Relaxed structures from a DFT study of interstitial Cu at the Cd core of the Frank partial of interstitial type in CdTe (F-43m)

They can include metastable forms and reference structures, such as a clean host or a free molecule. Learned potentials proposed many of the starting structures, and made any amorphous part.

The defect in the dipole's cell (Cd312CuTe312, charge +3), relaxed in r2SCAN:
625
Lattice="24.1519 -24.6526 0.0031 23.9229 24.6526 -0.1369 0 0 18.5481" pbc="T T T"
Cd 30.899 -3.449 -0.063
Te 41.383 5.028 -0.119
Te 19.889 7.131 -0.057
Te 28.06 7.121 -0.08
Cd 22.605 8.015 -0.071
Te 35.957 8.113 -0.093
Cd 30.71 8.18 -0.108
Cd 38.534 9.383 -0.099
Te 22.698 10.865 -0.085
Te 30.777 11.038 -0.111
Te 14.663 11.609 -0.056
Cd 25.385 11.807 -0.097
Cd 17.44 12.154 -0.068
Te 25.436 14.647 -0.112
Te 17.419 14.991 -0.084
Cd 20.168 15.692 -0.101
Cd 28.092 15.656 -0.117
Te 28.083 18.49 -0.129
Cd 27.921 -18.435 -0.022
Te 20.005 -15.712 -0.011
Te 27.925 -15.617 -0.019
Cd 30.618 -14.786 -0.017
Cd 22.643 -14.655 -0.02
Te 14.705 -12.453 0.032
Te 30.632 -11.963 -0.025
Te 22.649 -11.822 -0.019
Cd 33.402 -11.41 -0.021
Cd 17.286 -11.213 0.007
Cd 25.317 -10.845 -0.027
Te 9.518 -9.429 0.001
Te 33.37 -8.538 -0.026
Te 17.38 -8.376 0.004
Cd 12.069 -8.117 0.025
Te 25.366 -7.999 -0.03
Cd 19.961 -7.147 -0.014
Cd 28.061 -7.099 -0.042
Cd 6.769 -5.075 0.022
Te 19.992 -4.289 -0.015
Te 28.16 -4.235 -0.035
Cd 22.66 -3.298 -0.026
Te 6.701 -2.26 0.007
Cd 4.039 -1.378 -0.006
Te 30.891 -0.513 -0.044
Te 22.64 -0.442 -0.034
Cd 17.075 0.316 -0.024
Cd 25.342 0.48 -0.036
Te 17.04 3.322 0.026
Te 25.334 3.328 -0.048
Cd 19.763 4.25 -0.031
Cd 28.035 4.276 -0.046
Cd 35.944 5.322 -0.037
Te 11.873 8.541 0.029
Cd 14.712 8.735 -0.029
Te 12.239 -5.296 0.054
Cd 11.836 5.78 0.3
Cd 33.254 0.915 0.382
Cd 37.433 1.737 1.492
Te 8.055 1.57 2.011
Cd 40.488 -1.351 2.125
Cd 13.679 -0.995 2.103
Te 40.273 -5.846 2.229
Cd 43.033 -5.169 2.198
Te 16.024 -4.646 2.249
Te 43.076 -2.351 2.157
Cd 8.054 -1.225 2.235
Te 35.154 -0.11 2.246
Te 40.196 1.407 2.183
Cd 5.352 2.397 2.184
Cd 45.476 2.403 2.164
Te 12.875 4.094 2.239
Cd 32.134 4.445 2.241
Cd 39.931 5.722 2.181
Te 32.094 7.305 2.243
Cd 26.672 8.047 2.238
Cd 34.51 8.85 2.205
Te 26.749 10.889 2.222
Te 34.674 11.666 2.209
Cd 21.396 11.855 2.237
Cd 29.404 11.937 2.211
Te 21.438 14.694 2.221
Te 29.474 14.783 2.199
Cd 24.127 15.605 2.21
Cd 16.117 15.969 2.236
Cd 32.056 16.004 2.192
Te 24.122 18.438 2.193
Cd 26.774 19.43 2.193
Cd 24.128 23.235 2.18
Te 24.174 -23.252 2.289
Te 21.389 -19.44 2.309
Te 29.197 -19.442 2.28
Cd 24.021 -18.415 2.301
Te 16.014 -16.107 2.326
Te 31.929 -15.759 2.289
Te 23.964 -15.593 2.301
Cd 18.612 -14.905 2.312
Cd 26.623 -14.634 2.293
Te 34.706 -12.386 2.317
Te 18.671 -12.071 2.314
Te 26.639 -11.803 2.295
Cd 13.302 -11.672 2.348
Cd 29.34 -10.957 2.291
Cd 21.283 -10.923 2.3
Te 37.46 -9.117 2.267
Te 21.336 -8.075 2.297
Te 29.361 -8.108 2.285
Cd 15.965 -7.497 2.29
Cd 32.095 -7.427 2.281
Cd 24 -7.077 2.29
Te 8.235 -5.823 2.312
Cd 34.958 -4.696 2.267
Te 32.178 -4.5 2.286
Te 24.064 -4.224 2.283
Cd 18.584 -3.382 2.304
Cd 26.757 -3.306 2.278
Te 2.836 -2.389 2.333
Te 18.53 -0.501 2.301
Te 26.772 -0.448 2.28
Cd 21.226 0.48 2.283
Cd 29.455 0.484 2.262
Te 21.19 3.338 2.287
Te 29.491 3.342 2.265
Cd 23.916 4.24 2.273
Te 37.315 4.452 2.279
Cd 15.661 4.571 2.268
Cd 7.696 6.084 2.281
Te 23.981 7.088 2.25
Te 15.86 7.488 2.278
Cd 18.61 8.199 2.262
Te 18.67 11.06 2.251
Cd 13.366 12.66 2.268
Te 13.438 -8.846 2.372
Cd 10.811 -4.564 2.366
Te 10.875 -1.727 2.443
Cd 10.547 9.435 2.382
Cu 35.757 1.824 3.979
Te 39.048 -2.11 4.455
Cd 44.376 -1.414 4.478
Te 44.206 1.389 4.466
Te 3.984 1.452 4.49
Cd 41.557 2.267 4.541
Cd 8.947 2.366 4.543
Te 33.67 3.436 4.547
Te 41.385 5.065 4.494
Cd 11.789 5.441 4.454
Te 35.971 8.106 4.494
Cd 38.558 9.37 4.496
Te 30.77 11.047 4.542
Cd 25.392 11.813 4.542
Cd 33.287 12.42 4.545
Te 25.452 14.654 4.525
Cd 20.146 15.686 4.535
Cd 28.11 15.667 4.52
Te 20.147 18.512 4.518
Te 28.123 18.504 4.5
Cd 22.833 19.415 4.509
Te 22.84 22.246 4.485
Cd 25.491 -22.235 4.558
Te 25.297 -19.412 4.611
Cd 20.085 -18.512 4.625
Cd 27.938 -18.444 4.601
Te 20.01 -15.705 4.632
Te 27.921 -15.623 4.605
Cd 30.61 -14.787 4.589
Cd 22.646 -14.647 4.621
Te 14.723 -12.465 4.643
Te 30.63 -11.962 4.608
Te 22.646 -11.816 4.623
Cd 33.392 -11.373 4.628
Cd 17.289 -11.19 4.617
Cd 25.314 -10.847 4.616
Te 33.372 -8.513 4.598
Te 17.367 -8.351 4.603
Cd 36.176 -8.14 4.628
Te 25.358 -8.003 4.612
Cd 19.962 -7.158 4.614
Cd 28.054 -7.114 4.614
Cd 6.812 -5.05 4.614
Cd 38.963 -4.943 4.557
Te 20.006 -4.3 4.6
Te 28.136 -4.253 4.597
Cd 14.705 -3.891 4.639
Cd 30.865 -3.458 4.635
Cd 22.672 -3.296 4.597
Te 6.835 -2.222 4.582
Cd 4.152 -1.363 4.619
Te 30.874 -0.546 4.59
Te 22.662 -0.441 4.591
Cd 17.114 0.409 4.624
Cd 25.366 0.481 4.604
Te 25.348 3.328 4.588
Te 16.99 3.361 4.586
Cd 19.74 4.25 4.595
Cd 28.049 4.269 4.579
Te 8.976 5.17 4.606
Cd 35.945 5.32 4.629
Te 19.886 7.131 4.583
Te 28.054 7.116 4.56
Cd 22.604 8.014 4.57
Cd 30.693 8.194 4.566
Te 11.854 8.291 4.634
Cd 14.661 8.697 4.583
Te 22.706 10.865 4.553
Te 14.625 11.567 4.593
Cd 17.403 12.124 4.566
Te 17.401 14.965 4.552
Te 9.509 -9.407 4.669
Cd 12.041 -8.056 4.694
Te 36.154 -5.236 4.706
Te 14.584 -1.038 4.695
Te 12.146 -5.227 4.761
Cd 33.477 0.451 4.779
Cd 37.04 -0.275 4.876
Te 11.691 1.771 4.94
Cd 11.526 -1.087 5.076
Cd 37.634 2.225 5.847
Cd 43.026 -5.161 6.84
Te 43.098 -2.346 6.806
Cd 40.494 -1.397 6.791
Te 7.652 1.412 6.811
Te 40.199 1.398 6.832
Cd 45.519 2.385 6.76
Cd 40.063 5.895 6.819
Cd 34.561 8.78 6.848
Te 34.694 11.606 6.847
Te 21.438 14.692 6.848
Te 29.464 14.782 6.847
Cd 24.127 15.608 6.839
Te 24.137 18.442 6.82
Cd 26.791 19.438 6.812
Cd 24.145 23.254 6.777
Te 24.237 -23.231 6.892
Te 21.388 -19.454 6.937
Te 29.201 -19.395 6.933
Cd 24.015 -18.425 6.925
Te 31.912 -15.717 6.921
Te 23.967 -15.601 6.935
Cd 26.631 -14.652 6.93
Te 34.707 -12.426 6.924
Te 18.67 -12.012 6.946
Te 26.634 -11.819 6.932
Cd 29.333 -10.975 6.93
Cd 21.292 -10.899 6.943
Te 37.469 -9.132 6.947
Te 21.332 -8.056 6.938
Te 29.362 -8.128 6.926
Cd 32.109 -7.454 6.926
Cd 23.999 -7.066 6.931
Te 40.274 -5.855 6.871
Te 16.109 -4.722 6.934
Te 32.118 -4.56 6.937
Te 24.053 -4.215 6.922
Cd 18.629 -3.371 6.918
Cd 26.749 -3.305 6.918
Te 2.857 -2.377 6.916
Te 34.896 -1.02 6.933
Te 18.569 -0.497 6.919
Te 26.791 -0.448 6.92
Cd 21.251 0.482 6.906
Cd 29.496 0.461 6.944
Cd 5.046 2.45 6.891
Te 21.182 3.341 6.91
Te 29.502 3.321 6.879
Cd 23.908 4.24 6.9
Cd 32.161 4.37 6.939
Te 37.441 4.746 6.934
Cd 7.715 6.141 6.916
Te 23.982 7.087 6.888
Te 32.127 7.239 6.853
Te 15.833 7.471 6.916
Cd 26.672 8.043 6.881
Cd 18.601 8.193 6.9
Cd 10.548 9.374 6.921
Te 26.745 10.886 6.863
Te 18.662 11.051 6.883
Cd 21.391 11.852 6.867
Cd 29.397 11.938 6.864
Cd 13.359 12.65 6.923
Cd 16.122 15.968 6.872
Cd 32.037 16.019 6.856
Te 16.039 -15.971 6.969
Cd 18.652 -14.833 6.95
Cd 13.314 -11.716 6.964
Te 13.456 -8.889 6.98
Cd 15.996 -7.569 6.951
Te 8.174 -5.81 6.971
Cd 34.878 -4.009 6.991
Cd 8.075 -1.393 6.972
Cd 15.914 4.52 6.977
Cd 10.706 -4.489 7.103
Te 12.987 4.702 7.109
Te 10.755 -1.716 7.609
Te 11.999 2.125 7.65
Te 14.551 -0.893 8.831
Cd 36.972 -0.014 8.766
Cd 9.205 2.527 8.812
Te 38.945 -2.096 9.034
Cd 44.428 -1.41 9.113
Te 44.242 1.395 9.074
Cd 41.6 2.304 9.142
Te 41.416 5.097 9.138
Te 20.169 18.52 9.144
Te 28.082 18.495 9.148
Cd 22.853 19.426 9.136
Te 22.89 22.256 9.104
Te 30.637 -11.963 9.249
Cd 33.409 -11.407 9.247
Te 33.368 -8.54 9.241
Te 25.358 -8.005 9.247
Cd 36.143 -8.042 9.243
Cd 28.056 -7.116 9.245
Cd 38.929 -4.905 9.171
Te 28.118 -4.256 9.237
Cd 14.688 -3.732 9.17
Cd 22.659 -3.299 9.243
Te 30.926 -0.541 9.249
Te 22.644 -0.443 9.234
Cd 17.074 0.311 9.25
Cd 25.35 0.474 9.23
Cd 33.589 0.471 9.208
Te 3.897 1.44 9.24
Te 25.341 3.323 9.211
Te 33.595 3.379 9.216
Cd 19.759 4.246 9.24
Cd 28.048 4.26 9.192
Te 9.06 5.267 9.227
Te 19.885 7.128 9.217
Te 28.069 7.108 9.188
Cd 22.6 8.014 9.203
Te 35.964 8.014 9.162
Cd 30.728 8.157 9.181
Cd 38.51 9.357 9.153
Te 22.695 10.864 9.188
Te 30.783 11.017 9.17
Te 14.667 11.602 9.234
Cd 25.38 11.809 9.178
Cd 17.443 12.15 9.207
Cd 33.309 12.375 9.181
Te 25.434 14.65 9.163
Te 17.427 14.985 9.187
Cd 20.17 15.697 9.169
Cd 28.087 15.662 9.16
Cd 25.416 -22.225 9.256
Te 25.278 -19.403 9.252
Cd 20.117 -18.499 9.267
Cd 27.92 -18.436 9.252
Te 20.021 -15.694 9.266
Te 27.926 -15.618 9.254
Cd 30.619 -14.784 9.257
Cd 22.657 -14.646 9.257
Te 14.697 -12.469 9.298
Te 22.651 -11.816 9.258
Cd 17.274 -11.219 9.275
Cd 25.319 -10.847 9.252
Te 9.523 -9.446 9.297
Te 17.376 -8.379 9.275
Cd 12.073 -8.127 9.311
Cd 19.956 -7.148 9.257
Te 12.241 -5.304 9.335
Cd 6.768 -5.072 9.301
Te 36.099 -5.144 9.279
Te 19.989 -4.29 9.255
Cd 30.841 -3.444 9.251
Te 6.7 -2.257 9.284
Cd 4.038 -1.376 9.273
Te 17.038 3.318 9.298
Cd 35.867 5.19 9.275
Te 11.87 8.542 9.305
Cd 14.711 8.73 9.25
Cd 11.833 5.782 9.576
Cd 37.7 2.042 10.273
Cd 40.528 -1.314 11.195
Te 8.05 1.572 11.287
Te 43.099 -2.35 11.411
Cd 13.677 -1.002 11.377
Te 40.264 1.43 11.443
Cd 45.457 2.389 11.417
Cd 39.978 5.827 11.436
Te 37.467 -9.098 11.539
Te 40.273 -5.848 11.468
Cd 43.023 -5.168 11.455
Te 16.025 -4.657 11.524
Cd 34.87 -3.853 11.54
Cd 8.052 -1.222 11.512
Te 26.765 -0.46 11.543
Cd 29.464 0.455 11.544
Cd 5.346 2.399 11.461
Te 29.446 3.313 11.519
Te 12.874 4.095 11.514
Cd 23.913 4.234 11.531
Cd 32.107 4.345 11.51
Te 37.425 4.524 11.511
Cd 15.662 4.565 11.542
Te 23.98 7.083 11.519
Te 32.123 7.224 11.495
Cd 26.671 8.039 11.501
Cd 18.611 8.195 11.538
Cd 34.582 8.734 11.517
Te 26.745 10.884 11.492
Te 18.673 11.055 11.525
Te 34.707 11.567 11.496
Cd 21.397 11.855 11.511
Cd 29.397 11.936 11.477
Cd 13.36 12.677 11.544
Te 21.438 14.694 11.491
Te 29.469 14.782 11.471
Cd 24.124 15.61 11.484
Cd 16.124 15.977 11.499
Cd 32.05 16.006 11.474
Te 24.117 18.443 11.466
Cd 26.768 19.435 11.467
Cd 24.113 23.235 11.454
Te 24.163 -23.251 11.557
Te 21.391 -19.448 11.59
Te 29.195 -19.439 11.557
Cd 24.02 -18.42 11.58
Te 16.02 -16.027 11.596
Te 31.93 -15.754 11.565
Te 23.969 -15.596 11.578
Cd 18.633 -14.874 11.586
Cd 26.628 -14.638 11.569
Te 34.705 -12.376 11.594
Te 18.669 -12.048 11.588
Te 26.644 -11.807 11.57
Cd 13.309 -11.707 11.631
Cd 29.344 -10.956 11.566
Cd 21.284 -10.914 11.575
Te 21.329 -8.07 11.572
Te 29.374 -8.112 11.562
Cd 15.965 -7.51 11.567
Cd 32.121 -7.42 11.552
Cd 23.995 -7.08 11.566
Te 8.232 -5.823 11.59
Cd 10.81 -4.567 11.643
Te 32.129 -4.532 11.557
Te 24.043 -4.229 11.558
Cd 18.584 -3.389 11.578
Cd 26.735 -3.316 11.555
Te 2.824 -2.384 11.607
Te 34.947 -0.876 11.601
Te 18.529 -0.507 11.574
Cd 21.226 0.473 11.552
Te 21.187 3.333 11.555
Cd 7.694 6.088 11.557
Te 15.862 7.481 11.553
Te 13.444 -8.877 11.65
Te 10.872 -1.731 11.718
Cd 10.547 9.444 11.658
Te 39.317 -2.071 13.702
Cd 44.35 -1.403 13.75
Cd 33.442 0.419 13.72
Cd 41.6 2.371 13.726
Cd 11.79 5.445 13.728
Cd 25.474 -22.235 13.832
Cd 36.18 -8.005 13.84
Te 36.16 -5.075 13.817
Cd 39.004 -4.873 13.793
Cd 36.715 -1.324 13.82
Te 44.218 1.401 13.752
Te 3.971 1.455 13.764
Cd 8.947 2.368 13.816
Te 33.509 3.338 13.829
Cd 28.014 4.268 13.824
Cd 35.85 4.988 13.813
Te 41.373 5.14 13.783
Te 28.057 7.115 13.819
Te 36.002 7.859 13.795
Cd 22.607 8.01 13.842
Cd 30.705 8.184 13.787
Cd 38.511 9.297 13.789
Te 22.705 10.862 13.827
Te 30.772 11.04 13.795
Cd 25.391 11.81 13.812
Cd 17.408 12.125 13.837
Cd 33.3 12.393 13.795
Te 25.447 14.652 13.798
Te 17.407 14.965 13.817
Cd 20.149 15.687 13.805
Cd 28.103 15.667 13.791
Te 20.145 18.513 13.777
Te 28.116 18.504 13.773
Cd 22.827 19.423 13.782
Te 22.821 22.255 13.761
Te 25.296 -19.41 13.892
Cd 20.094 -18.502 13.905
Cd 27.937 -18.438 13.879
Te 20.016 -15.696 13.907
Te 27.93 -15.617 13.882
Cd 30.618 -14.77 13.865
Cd 22.651 -14.644 13.895
Te 14.713 -12.52 13.928
Te 30.65 -11.945 13.883
Te 22.645 -11.815 13.896
Cd 33.413 -11.337 13.908
Cd 17.268 -11.213 13.898
Cd 25.315 -10.852 13.889
Te 9.516 -9.431 13.934
Te 33.398 -8.477 13.88
Te 17.359 -8.37 13.882
Te 25.353 -8.011 13.886
Cd 19.951 -7.168 13.892
Cd 28.05 -7.128 13.88
Cd 6.802 -5.042 13.885
Te 19.998 -4.309 13.879
Te 28.1 -4.271 13.878
Cd 14.706 -3.898 13.912
Cd 30.821 -3.461 13.862
Cd 22.663 -3.304 13.878
Te 6.824 -2.216 13.855
Cd 4.14 -1.36 13.894
Te 30.808 -0.564 13.885
Te 22.652 -0.449 13.864
Cd 17.115 0.404 13.898
Cd 25.357 0.469 13.863
Te 25.322 3.318 13.854
Te 16.992 3.357 13.861
Cd 19.743 4.246 13.868
Te 8.977 5.173 13.88
Te 19.888 7.127 13.858
Te 11.854 8.296 13.909
Cd 14.662 8.693 13.854
Te 14.631 11.562 13.854
Cd 12.044 -8.069 13.963
Te 12.149 -5.24 14.033
Te 14.584 -1.045 13.968
Te 11.692 1.772 14.211
Cd 11.528 -1.085 14.348
Te 34.986 -0.996 16.024
Te 40.311 1.369 16.039
Te 37.473 -9.126 16.134
Te 40.282 -5.858 16.114
Cd 43.036 -5.182 16.111
Cd 34.907 -3.951 16.126
Te 43.122 -2.366 16.099
Te 7.65 1.414 16.083
Cd 45.515 2.383 16.058
Cd 32.047 4.422 16.072
Cd 40.005 5.854 16.131
Te 32.101 7.283 16.108
Cd 26.676 8.039 16.142
Cd 34.584 8.739 16.065
Te 26.745 10.883 16.132
Te 34.705 11.571 16.097
Cd 21.393 11.852 16.141
Cd 29.398 11.933 16.118
Te 21.435 14.693 16.124
Te 29.462 14.779 16.112
Cd 24.125 15.607 16.114
Cd 16.129 15.963 16.138
Cd 32.032 16.022 16.105
Te 24.131 18.442 16.092
Cd 26.786 19.437 16.088
Cd 24.131 23.25 16.055
Te 24.234 -23.233 16.175
Te 21.379 -19.456 16.223
Te 29.204 -19.393 16.207
Cd 24.007 -18.426 16.205
Te 31.914 -15.713 16.195
Te 23.968 -15.602 16.211
Cd 18.634 -14.852 16.221
Cd 26.631 -14.649 16.205
Te 34.709 -12.418 16.203
Te 18.663 -12.027 16.222
Te 26.64 -11.815 16.206
Cd 13.315 -11.728 16.237
Cd 29.339 -10.965 16.201
Cd 21.285 -10.908 16.216
Te 21.328 -8.063 16.213
Te 29.376 -8.117 16.198
Cd 15.995 -7.573 16.227
Cd 32.123 -7.429 16.207
Cd 23.994 -7.072 16.203
Te 8.171 -5.808 16.235
Te 16.108 -4.726 16.211
Te 32.147 -4.535 16.171
Te 24.048 -4.221 16.203
Cd 18.627 -3.374 16.196
Cd 26.744 -3.309 16.2
Te 2.847 -2.378 16.191
Cd 8.073 -1.392 16.242
Cd 40.526 -1.405 16.202
Te 18.568 -0.499 16.195
Te 26.758 -0.452 16.198
Cd 21.25 0.48 16.181
Cd 29.444 0.495 16.187
Cd 5.043 2.452 16.161
Te 21.182 3.339 16.187
Te 29.419 3.342 16.159
Cd 23.908 4.238 16.177
Te 37.395 4.66 16.177
Cd 7.717 6.145 16.189
Te 23.985 7.085 16.16
Te 15.836 7.471 16.189
Cd 18.604 8.195 16.173
Cd 10.549 9.38 16.197
Te 18.663 11.054 16.158
Cd 13.36 12.654 16.169
Te 16.023 -16.004 16.26
Te 13.458 -8.9 16.253
Cd 15.918 4.52 16.251
Cd 10.704 -4.488 16.368
Te 12.989 4.702 16.381
Te 10.752 -1.716 16.879
Te 12 2.124 16.921
Cd 37.876 2.15 17.193
Te 14.552 -0.887 18.104
Cd 36.874 -0.298 18.053
Cd 9.206 2.527 18.083
Te 36.154 -5.248 18.379
Cd 38.977 -4.965 18.441
Cd 14.686 -3.725 18.441
Te 38.973 -2.136 18.417
Cd 44.429 -1.418 18.411
Te 44.259 1.385 18.386
Cd 41.599 2.221 18.399
Te 33.535 3.651 18.416
Cd 33.302 12.394 18.403
Te 20.166 18.516 18.429
Cd 22.853 19.419 18.414
Te 22.89 22.249 18.391
Cd 25.421 -22.226 18.533
Te 25.28 -19.403 18.526
Cd 20.074 -18.519 18.542
Cd 36.169 -8.15 18.457
Te 3.901 1.438 18.512
Te 9.062 5.266 18.498
